## C$_{3}$H$_{15}$Cl$_{3}$MnNO$_{3}$P in P2$_{1}$
r2SCAN+rVV10 shifted to the HSE06 gap results
onset of direct absorption at 1 per μm: 6.27 eV
calculated onset above band gap: 0.92 eV
onset of direct absorption at 10 per μm: 7.43 eV
direct absorption at 589 nm: 0.00 per μm
efficiency of an ideal solar cell 0.5 μm thick by direct absorption: 0.0 %

## NaH$_{2}$SeI in Pmma
r2SCAN+rVV10 shifted to the HSE06 gap results
onset of direct absorption at 1 per μm: 4.63 eV
calculated onset above band gap: 0.09 eV
onset of direct absorption at 10 per μm: 4.94 eV
direct absorption at 589 nm: 0.00 per μm
efficiency of an ideal solar cell 0.5 μm thick by direct absorption: 0.0 %

## NiSeO4 in C2/c
r2SCAN+U shifted to the HSE06 gap results
onset of direct absorption at 1 per μm: 4.22 eV
calculated onset above band gap: 0.12 eV
onset of direct absorption at 10 per μm: 4.25 eV
direct absorption at 589 nm: 0.00 per μm
efficiency of an ideal solar cell 0.5 μm thick by direct absorption: 0.0 %

## Lu$_{6}$Si$_{4}$O$_{17}$ in P2/c
r2SCAN shifted to the HSE06 gap results
onset of direct absorption at 1 per μm: 6.57 eV
calculated onset above band gap: 0.32 eV
onset of direct absorption at 10 per μm: 7.69 eV
direct absorption at 589 nm: 0.00 per μm
efficiency of an ideal solar cell 0.5 μm thick by direct absorption: 0.0 %

## CaLu$_{2}$O$_{4}$ in Pnma
r2SCAN shifted to the HSE06 gap results
onset of direct absorption at 1 per μm: 5.93 eV
calculated onset above band gap: 0.58 eV
onset of direct absorption at 10 per μm: 6.28 eV
direct absorption at 589 nm: 0.00 per μm
efficiency of an ideal solar cell 0.5 μm thick by direct absorption: 0.0 %

## KLiPbCl$_{4}$ in P2$_{1}$/m
r2SCAN shifted to the HSE06 gap + SOC results
onset of direct absorption at 1 per μm: 4.35 eV
calculated onset above band gap: 0.05 eV
onset of direct absorption at 10 per μm: 4.40 eV
direct absorption at 589 nm: 0.00 per μm
efficiency of an ideal solar cell 0.5 μm thick by direct absorption: 0.0 %

## K$_{2}$CdCl$_{4}$ in Pbam
r2SCAN+rVV10 shifted to the HSE06 gap results
onset of direct absorption at 1 per μm: 5.42 eV
calculated onset above band gap: 0.36 eV
onset of direct absorption at 10 per μm: 5.98 eV
direct absorption at 589 nm: 0.00 per μm
efficiency of an ideal solar cell 0.5 μm thick by direct absorption: 0.0 %

## Rb3La2YSe6 in C2/m
r2SCAN+rVV10 shifted to the HSE06 gap results
onset of direct absorption at 1 per μm: 3.36 eV
calculated onset above band gap: 0.44 eV
onset of direct absorption at 10 per μm: 3.49 eV
direct absorption at 589 nm: 0.00 per μm
efficiency of an ideal solar cell 0.5 μm thick by direct absorption: 1.7 %

## Na$_{2}$Cd(SO$_{4}$)$_{2}$·4H$_{2}$O in P2$_{1}$/c
r2SCAN shifted to the HSE06 gap results
onset of direct absorption at 1 per μm: 7.08 eV
calculated onset above band gap: 0.76 eV
onset of direct absorption at 10 per μm: 8.47 eV
direct absorption at 589 nm: 0.00 per μm
efficiency of an ideal solar cell 0.5 μm thick by direct absorption: 0.0 %

## BaNiCo$_{2}$Cl$_{8}$ in P$\bar{3}$
r2SCAN+U shifted to the HSE06 gap results
onset of direct absorption at 1 per μm: 4.42 eV
calculated onset above band gap: 0.22 eV
onset of direct absorption at 10 per μm: 4.50 eV
direct absorption at 589 nm: 0.00 per μm
efficiency of an ideal solar cell 0.5 μm thick by direct absorption: 0.0 %

## Bi3TiNbO9 in P21
r2SCAN shifted to the HSE06 gap results
onset of direct absorption at 1 per μm: 4.09 eV
calculated onset above band gap: 0.17 eV
onset of direct absorption at 10 per μm: 4.75 eV
direct absorption at 589 nm: 0.00 per μm
efficiency of an ideal solar cell 0.5 μm thick by direct absorption: 0.0 %

## SbAsO$_{4}$ in P2$_{1}$/m
r2SCAN+rVV10 shifted to the HSE06 gap results
onset of direct absorption at 1 per μm: 4.91 eV
calculated onset above band gap: 0.21 eV
onset of direct absorption at 10 per μm: 5.00 eV
direct absorption at 589 nm: 0.00 per μm
efficiency of an ideal solar cell 0.5 μm thick by direct absorption: 0.0 %

## TlNiP$_{3}$O$_{9}$ in R3
r2SCAN+U shifted to the HSE06 gap results
onset of direct absorption at 1 per μm: 6.02 eV
calculated onset above band gap: 0.14 eV
onset of direct absorption at 10 per μm: 6.78 eV
direct absorption at 589 nm: 0.00 per μm
efficiency of an ideal solar cell 0.5 μm thick by direct absorption: 0.0 %

## Cs5HI4 in I4
r2SCAN+rVV10 shifted to the HSE06 gap results
onset of direct absorption at 1 per μm: 4.37 eV
calculated onset above band gap: 0.30 eV
onset of direct absorption at 10 per μm: 4.54 eV
direct absorption at 589 nm: 0.00 per μm
efficiency of an ideal solar cell 0.5 μm thick by direct absorption: 0.0 %

## Bi$_{2}$(SeO$_{3}$)$_{2}$(SeO$_{4}$) in C2/c
r2SCAN shifted to the HSE06 gap + SOC results
onset of direct absorption at 1 per μm: 4.66 eV
calculated onset above band gap: 0.12 eV
onset of direct absorption at 10 per μm: 4.77 eV
direct absorption at 589 nm: 0.00 per μm
efficiency of an ideal solar cell 0.5 μm thick by direct absorption: 0.0 %

## C$_{8}$H$_{8}$N$_{2}$O$_{4}$S$_{2}$ in P2$_{1}$/c
r2SCAN+rVV10 shifted to the HSE06 gap results
onset of direct absorption at 1 per μm: 4.03 eV
calculated onset above band gap: 0.09 eV
onset of direct absorption at 10 per μm: 4.72 eV
direct absorption at 589 nm: 0.00 per μm
efficiency of an ideal solar cell 0.5 μm thick by direct absorption: 0.0 %

## MnGe2F6 in P21/c
r2SCAN+U shifted to the HSE06 gap results
onset of direct absorption at 1 per μm: 5.33 eV
calculated onset above band gap: 0.13 eV
onset of direct absorption at 10 per μm: 5.70 eV
direct absorption at 589 nm: 0.00 per μm
efficiency of an ideal solar cell 0.5 μm thick by direct absorption: 0.0 %

## RbMgUCl$_{6}$ in P$\bar{3}$1c
r2SCAN+U shifted to the HSE06 gap results
onset of direct absorption at 1 per μm: 3.21 eV
calculated onset above band gap: 0.00 eV
onset of direct absorption at 10 per μm: 3.53 eV
direct absorption at 589 nm: 0.00 per μm
efficiency of an ideal solar cell 0.5 μm thick by direct absorption: 2.7 %

## LiFeP3O9 in P212121
r2SCAN+U shifted to the HSE06 gap results
onset of direct absorption at 1 per μm: 6.93 eV
calculated onset above band gap: 2.74 eV
onset of direct absorption at 10 per μm: 7.49 eV
direct absorption at 589 nm: 0.00 per μm
efficiency of an ideal solar cell 0.5 μm thick by direct absorption: 0.0 %

## PbBiBS$_{4}$ in P2$_{1}$
r2SCAN+rVV10 shifted to the HSE06 gap results
onset of direct absorption at 1 per μm: 2.90 eV
calculated onset above band gap: 0.31 eV
onset of direct absorption at 10 per μm: 3.16 eV
direct absorption at 589 nm: 0.00 per μm
efficiency of an ideal solar cell 0.5 μm thick by direct absorption: 5.2 %

## KSrMnCl$_{5}$ in C2/c
r2SCAN+U+rVV10 shifted to the HSE06 gap results
onset of direct absorption at 1 per μm: 5.80 eV
calculated onset above band gap: 0.19 eV
onset of direct absorption at 10 per μm: 6.74 eV
direct absorption at 589 nm: 0.00 per μm
efficiency of an ideal solar cell 0.5 μm thick by direct absorption: 0.0 %

## C15H14BrN3O2S in P-1
r2SCAN+rVV10 shifted to the HSE06 gap results
onset of direct absorption at 1 per μm: 3.14 eV
calculated onset above band gap: 0.03 eV
onset of direct absorption at 10 per μm: 3.14 eV
direct absorption at 589 nm: 0.00 per μm
efficiency of an ideal solar cell 0.5 μm thick by direct absorption: 3.2 %

## MgCoCl$_{4}$ in P2/m
r2SCAN+U+rVV10 shifted to the HSE06 gap results
onset of direct absorption at 1 per μm: 4.56 eV
calculated onset above band gap: 0.22 eV
onset of direct absorption at 10 per μm: 5.34 eV
direct absorption at 589 nm: 0.00 per μm
efficiency of an ideal solar cell 0.5 μm thick by direct absorption: 0.0 %

## KNa$_{2}$NpF$_{6}$ in R3
r2SCAN shifted to the HSE06 gap results
onset of direct absorption at 1 per μm: 3.28 eV
calculated onset above band gap: 0.17 eV
onset of direct absorption at 10 per μm: 5.28 eV
direct absorption at 589 nm: 0.00 per μm
efficiency of an ideal solar cell 0.5 μm thick by direct absorption: 1.3 %

## NdBrF$_{2}$ in R$\bar{3}$m
r2SCAN+rVV10 shifted to the HSE06 gap results
remark: 4f levels left out
onset of direct absorption at 1 per μm: 6.29 eV
calculated onset above band gap: 0.05 eV
onset of direct absorption at 10 per μm: 6.48 eV
direct absorption at 589 nm: 0.00 per μm
efficiency of an ideal solar cell 0.5 μm thick by direct absorption: 0.0 %

## SrCl2F2 in C2/m
r2SCAN shifted to the HSE06 gap results
onset of direct absorption at 1 per μm: 5.03 eV
calculated onset above band gap: 0.53 eV
onset of direct absorption at 10 per μm: 6.19 eV
direct absorption at 589 nm: 0.00 per μm
efficiency of an ideal solar cell 0.5 μm thick by direct absorption: 0.0 %

## BaInCrF$_{6}$ in P3m1
r2SCAN+U shifted to the HSE06 gap results
onset of direct absorption at 1 per μm: 4.10 eV
calculated onset above band gap: 0.08 eV
onset of direct absorption at 10 per μm: 5.23 eV
direct absorption at 589 nm: 0.00 per μm
efficiency of an ideal solar cell 0.5 μm thick by direct absorption: 0.0 %

## Ag$_{2}$CuMgF$_{6}$ in P2$_{1}$/c
r2SCAN shifted to the HSE06 gap results
onset of direct absorption at 1 per μm: 4.39 eV
calculated onset above band gap: 0.48 eV
onset of direct absorption at 10 per μm: 7.15 eV
direct absorption at 589 nm: 0.00 per μm
efficiency of an ideal solar cell 0.5 μm thick by direct absorption: 0.0 %

## CaMnP2O7 in P-1
r2SCAN+U shifted to the HSE06 gap results
onset of direct absorption at 1 per μm: 6.40 eV
calculated onset above band gap: 0.60 eV
onset of direct absorption at 10 per μm: 8.00 eV
direct absorption at 589 nm: 0.00 per μm
efficiency of an ideal solar cell 0.5 μm thick by direct absorption: 0.0 %

## YBO3 in Cmcm
r2SCAN shifted to the HSE06 gap results
onset of direct absorption at 1 per μm: 6.36 eV
calculated onset above band gap: 0.35 eV
onset of direct absorption at 10 per μm: 7.69 eV
direct absorption at 589 nm: 0.00 per μm
efficiency of an ideal solar cell 0.5 μm thick by direct absorption: 0.0 %

## K$_{3}$InCl$_{6}$ in P2$_{1}$/c
r2SCAN+rVV10 shifted to the HSE06 gap results
onset of direct absorption at 1 per μm: 5.31 eV
calculated onset above band gap: 0.29 eV
onset of direct absorption at 10 per μm: 5.69 eV
direct absorption at 589 nm: 0.00 per μm
efficiency of an ideal solar cell 0.5 μm thick by direct absorption: 0.0 %

## potassium tetracyanoplatinate(II) in Pccn
r2SCAN shifted to the HSE06 gap results
onset of direct absorption at 1 per μm: 3.20 eV
calculated onset above band gap: 0.00 eV
onset of direct absorption at 10 per μm: 3.23 eV
direct absorption at 589 nm: 0.00 per μm
efficiency of an ideal solar cell 0.5 μm thick by direct absorption: 2.8 %